crystal & system & method & new C-As bond length in the product [Å] & new Br-As bond length in the product [Å] \\
\hline
clean GaAs(001)-c(4×4)β & reaction CBr4(g) → CBr3* + Br* (dissociative adsorption) at the two atoms of one dimer (bare As and bare As), the dimer is the middle one of its block, 1.28 nm² cell & r2SCAN+rVV10 & 2.03 & 2.53 \\